Calculated properties

Crystal	Space group	Theory	Remark	Result
ZrTiRh	P4/nmm	PET-OMat-S (machine-learned potential)	-	C44 63.06 GPa; Poisson's ratio νH in the Hill approximation 0.342; polycrystalline longitudinal sound velocity 5.216 km/s; transverse elastic wave velocity in the polycrystal 2.555 km/s; Debye temperature from elastic wave velocities 329.2 K
NbAg2Au	I4/mmm	MACE-MPA-0 (machine-learned potential)	doubtful: it relaxed to a cell whose proportions differ from the given one's by over 8%	formation energy from the elements 0.2 eV atom⁻¹